DFT results

We ran r²SCAN on MgLaCuZn in F-43m and found that its unit-cell edge length a is 6.961 Å, its calculated density is 5.752 g cm⁻³, its mean NN distance is 3.014 Å and its shortest interatomic distance d_min is 3.014 Å.
When 2H-silicon is calculated with r²SCAN, the unit-cell edge length a is 3.829 Å, the lattice parameter c is 6.337 Å, the calculated density is 2.318 g cm⁻³, the mean NN distance is 2.351 Å and the mean nearest-neighbour (NN) distance of silicon for a coordination number of 4 is 2.355 Å. When it is measured, a = 3.8, c = 6.28 Å (δ, hP4, metastable, decompressed from β-Si). When Si (diamond type, Fd-3m) is measured, the density is 2.33 g/cm³.
When V2Se in P4/nmm is calculated with r²SCAN+D3(BJ), the unit-cell edge length a is 3.130 Å, the lattice parameter c is 9.482 Å, the calculated density is 6.467 g cm⁻³, the mean NN distance is 2.535 Å and the mean nearest-neighbour (NN) distance of selenium for a coordination number of 5 is 2.526 Å.
We ran r²SCAN on CePt4In in F-43m and found that its unit-cell edge length a is 7.621 Å, its calculated density is 15.53 g cm⁻³, its mean NN distance is 2.841 Å and its mean nearest-neighbour (NN) distance of cerium for a coordination number of 16 is 3.196 Å.
When Ag2CuNTe4 in P-421m is calculated with r²SCAN, the unit-cell edge length a is 6.226 Å, the lattice parameter c is 10.55 Å, the calculated density is 6.524 g cm⁻³, the mean NN distance is 2.408 Å and the mean nearest-neighbour (NN) distance of copper for a coordination number of 4 is 2.535 Å.
When Ti at the Mn position in CrB-type manganese monoboride (on 1 of 12 sublattice sites) is calculated with r²SCAN, the unit-cell edge length a is 2.990 Å, the unit cell dimension b is 7.716 Å, the lattice parameter c is 2.946 Å, the avg. dopant–NN distance (7 neighbors) is 2.266 Å and the volume change per atom is 1.849 %.
We ran r²SCAN on RhPt3Al4 in R3 and found that its unit-cell edge length a is 6.870 Å and its lattice parameter c is 8.414 Å.
When InGa3PAs3 in Amm2 is calculated with r²SCAN, the unit-cell edge length a is 4.044 Å, the unit cell dimension b is 8.108 Å and the lattice parameter c is 11.47 Å.
We ran r²SCAN on Zr at the Au position in β-Ti3Au in Pm-3n (dopant: Zr, 25%) and found that its unit-cell edge length a is 5.134 Å, its avg. dopant–NN distance (12 neighbors) is 2.902 Å and its volume change per atom is 2.744 %.
We ran GGA-PBEsol on Fe at the Co position in YCo2SiP in I4mm (on 1 of 10 sublattice sites) and found that its unit-cell edge length a is 3.790 Å, its lattice parameter c is 9.531 Å, its avg. dopant–NN distance (4 neighbors) is 2.219 Å and its volume change per atom is 0.009 %.
When Ag2GeS2Te in Imm2 is calculated with r²SCAN, the unit-cell edge length a is 4.138 Å, the unit cell dimension b is 12.02 Å and the lattice parameter c is 6.101 Å.
We ran GGA-PBEsol on In at the Si position in B20 iron monosilicide (on 1 of 16 sublattice sites) and found that its unit-cell edge length a is 4.444 Å, its avg. dopant–NN distance (13 neighbors) is 2.628 Å and its volume change per atom is 2.822 %.